DFT results

a-La18.18O63.64Si18.18, aluminum substituting for lanthanum
functional: HSE06
remark: this method failed its lab check; a learned potential made the glass; the carrier often lies away from the defect
σ of ε(0/-1) − E_VBM over sites: 0.45 eV

a-In2O3-SnO2 (37 mol% In2O3, balance SnO2)
functional: r2SCAN+rVV10
remark: a learned potential made the glass; this method failed its lab check; its conductivities tend to be low
vibrational thermal conductivity at 100 K in the Allen–Feldman model: 0.444 W/m-K
vibrational thermal conductivity at 150 K in the Allen–Feldman model: 0.586 W/m-K
vibrational thermal conductivity at 200 K in the Allen–Feldman model: 0.685 W/m-K
vibrational thermal conductivity at 250 K in the Allen–Feldman model: 0.754 W/m-K
vibrational thermal conductivity at 400 K in the Allen–Feldman model: 0.860 W/m-K
vibrational thermal conductivity at 500 K in the Allen–Feldman model: 0.892 W/m-K

amorphous Si60K21Ca19 oxide
functional: r2SCAN+rVV10
remark: a learned potential made the glass; the cells have voids; this method failed its lab check; its conductivities tend to be low
κ_AF at room temperature: 0.668 W/m-K
heat diffusivity at room temperature: 0.374 mm²/s

a-Te35Ge33Se32
functional: r2SCAN+rVV10
remark: a learned potential made the glass
high-frequency dielectric constant: 10.7
ε_s: 16.6

a-In2O3-SiO2 (molar ratio 81.8:18.2)
functional: r2SCAN+rVV10
remark: a learned potential made the glass
specific heat capacity in the harmonic approximation at 500 K: 0.436 kJ/(kg K)
specific heat capacity in the harmonic approximation at 600 K: 0.450 kJ/(kg K)

amorphous Ti84Si9Nb7 oxide
functional: r2SCAN
remark: a learned potential made the glass
low-frequency dielectric constant: 26.695

Fe70B18Mo12 metallic glass
functional: r2SCAN
remark: a learned potential made the glass
specific mass: 7.80 g/cc

a-SiO2-Al2O3-CaO (molar ratio 59:15.6:25.4)
functional: r2SCAN+rVV10
remark: a learned potential made the glass; this method failed its lab check; its conductivities tend to be low
vibrational thermal conductivity at 100 K in the Allen–Feldman model: 0.474 W/m-K
vibrational thermal conductivity at 150 K in the Allen–Feldman model: 0.662 W/m-K
vibrational thermal conductivity at 200 K in the Allen–Feldman model: 0.791 W/m-K
vibrational thermal conductivity at 250 K in the Allen–Feldman model: 0.882 W/m-K
vibrational thermal conductivity at 400 K in the Allen–Feldman model: 1.04 W/m-K
vibrational thermal conductivity at 500 K in the Allen–Feldman model: 1.09 W/m-K

a-Ta2O5-Nb2O5-GeO2 (molar ratio 48.6:38.3:13.1)
functional: r2SCAN+rVV10
remark: a learned potential made the glass; this method failed its lab check; its conductivities tend to be low
κ_AF at room temperature: 0.668 W/m-K
heat diffusivity at room temperature: 0.322 mm²/s

a-B2O3-SiO2-Al2O3-TiO2 (molar ratio 21.4:35.9:16.6:26.2)
functional: r2SCAN+rVV10
remark: a learned potential made the glass
gravimetric density: 2.564 g/cc
Young's modulus (Y): 65.513 GPa
⟨CN_cation⟩: 3.936
bond length (mean): 1.658 Å
E_form: -2.922 eV atom⁻¹

a-Si0.79Sr0.16Mg0.05O0.65N0.76
functional: r2SCAN+rVV10
remark: a learned potential made the glass
average Born effective charge of Mg: 2.03 e
average Born effective charge of N: -2.24 e
average Born effective charge of O: -1.91 e
average Born effective charge of Si: 3.10 e
average Born effective charge of Sr: 2.49 e

a-Al2O3-BaO (molar ratio 42.9:57.1)
functional: r2SCAN+rVV10
remark: a learned potential made the glass
average Born effective charge of Al: 2.49 e
average Born effective charge of Ba: 2.61 e
average Born effective charge of O: -1.95 e